Q: What does r²SCAN give for rhombohedral Li8S6Sb (No. 148)?
A: The ΔH_f is -1.21 eV/atom.

Q: What does r²SCAN give for Sc4PtAgAu2 (R-3m)?
A: The ΔH_f is -0.84 eV/atom.

Task: estimate the r²SCAN result for orthorhombic AlAuCu2 (No. 59).
Answer: ΔH_f -0.25 eV/atom

Q: What does r²SCAN+rVV10 give for monoclinic As2Au2NaRb3 (No. 6)?
A: The ΔH_f is -0.54 eV/atom.

Task: estimate the r²SCAN result for monoclinic La2O6PuRb3 (No. 12).
Answer: ΔH_f -2.78 eV/atom

Task: estimate the r²SCAN+rVV10 result for triclinic In2STe3Zn (No. 1).
Answer: ΔH_f -0.54 eV/atom

Q: What does r²SCAN give for orthorhombic BiCaPd2 (No. 59)?
A: The ΔH_f is -0.64 eV/atom.

Task: estimate the r²SCAN+U result for orthorhombic LiO3Pu (No. 62).
Answer: ΔH_f -2.75 eV/atom

Q: What does r²SCAN+rVV10 give for monoclinic In2S3 (No. 9)?
A: The ΔH_f is -0.70 eV/atom.
When In2S3 (SOL-A) is measured, the formation enthalpy is -85 kcal/mol, or -0.737 eV/atom (298 K).

Task: estimate the r²SCAN result for cubic Cs2F6HgNa (No. 225).
Answer: ΔH_f -2.36 eV/atom

Q: What does r²SCAN give for PtZn5 (P-62m)?
A: The ΔH_f is -0.29 eV/atom.

Q: What does r²SCAN give for tetragonal Mg3Rh4Zr (No. 123)?
A: The ΔH_f is -0.71 eV/atom.

Task: estimate the r²SCAN+rVV10 result for trigonal Cl6HgRbU (No. 163).
Answer: ΔH_f -1.82 eV/atom

Task: estimate the r²SCAN+U+rVV10 result for triclinic Cl6CuHgNa2 (No. 1).
Answer: ΔH_f -1.25 eV/atom

Task: estimate the r²SCAN result for monoclinic Ag2CuPd8 (No. 12).
Answer: ΔH_f -0.03 eV/atom

Q: What does r²SCAN give for orthorhombic O2Si (No. 19)?
A: The ΔH_f is -3.01 eV/atom.
Experiment gives O2Si (alpha, P3121) a formation enthalpy of -910.94 kJ/mol (298 K).

Task: estimate the r²SCAN result for cubic Rh3Sn7 (No. 229).
Answer: ΔH_f -0.34 eV/atom

Task: estimate the r²SCAN result for orthorhombic AuGa2Mg6 (No. 71).
Answer: ΔH_f -0.21 eV/atom

Q: What does r²SCAN give for cubic Ga3MnSr (No. 221)?
A: The ΔH_f is -0.35 eV/atom.

Task: estimate the r²SCAN+U result for cubic CaCu3Ni4O12 (No. 204).
Answer: ΔH_f -1.10 eV/atom

Task: estimate the r²SCAN+rVV10 result for tetragonal Cs2I5OPa (No. 107).
Answer: ΔH_f -1.81 eV/atom

Q: What does r²SCAN give for Hf2Mn3Si4 (P21/c)?
A: The ΔH_f is -0.58 eV/atom.

Q: What does r²SCAN give for rhombohedral Au6CaSn4Sr3 (No. 166)?
A: The ΔH_f is -0.69 eV/atom.

Q: What does r²SCAN give for rhombohedral CdLaOP (No. 166)?
A: The ΔH_f is -1.99 eV/atom.

Q: What does r²SCAN give for tetragonal CoCrTi2 (No. 123)?
A: The ΔH_f is -0.13 eV/atom.

Task: estimate the r²SCAN result for tetragonal O8PaScV2 (No. 82).
Answer: ΔH_f -3.21 eV/atom

Task: estimate the r²SCAN+rVV10 result for rhombohedral Te2Ti (No. 166).
Answer: ΔH_f -0.79 eV/atom
Measurements on Te2Ti (P-3m1) find a formation enthalpy of -50.9 kcal/mol.

Task: estimate the r²SCAN result for La2Pd4Sn3Sb (P-4m2).
Answer: ΔH_f -0.87 eV/atom

Q: What does r²SCAN give for trigonal BaCaMg2Sn2 (No. 164)?
A: The ΔH_f is -0.64 eV/atom.

Task: estimate the r²SCAN result for orthorhombic La2PdRh2 (No. 71).
Answer: ΔH_f -0.77 eV/atom

Task: estimate the r²SCAN+U result for trigonal CrF6NaV (No. 163).
Answer: ΔH_f -3.04 eV/atom

Task: estimate the r²SCAN result for orthorhombic GaLa2Rh2 (No. 71).
Answer: ΔH_f -0.82 eV/atom